DFT-PBEsol predicts that TiCo intermetallic (P4/mmm, tetragonal) has a volume of 13 Å^3/atom.